DFT results

## LaAl(BO₃)₂ (R-3, #148), at a temperature of 300 K
DFT (r2SCAN) results
lattice thermal conductivity κL: 5.5 W m-1 K-1
monoisotopic lattice thermal conductivity: 5.5 W m-1 K-1
lattice thermal conductivity at a grain size of 100 nm: 4.2 W m-1 K-1
lattice thermal diffusivity: 2.3 mm²/s
isochoric volumetric heat capacity: 2.43 MJ/(m³ K)
heat-capacity-weighted anharmonic phonon linewidth as a percentage of frequency: 2.4

## SrCaGa₄O₈ (Imm2, #44)
DFT (r2SCAN) results
Δa/a (%) per 1% ΔV/V: 0.42
relative change in lattice constant b (%) for a volume expansion of 1%: 0.27
percentage lattice strain Δc/c at 1% volume dilatation: 0.31